DFT results

| Crystal | Case | Method | Remark | log10 of the reactive sticking probability at 300 °C, assuming no blocking by the layer |
|---|---|---|---|---|
| the reaction MoCl4* → MoCl3* + Cl* on Mo(110) precovered with 5.3 H per nm² | 1.12 nm² cell | harmonic transition-state theory on RPBE//rev-vdW-DF2 | the barrier may be too low, as DFT didn't follow the whole path; may be too fast, as any rise to the separated fragments isn't counted | 0.0 |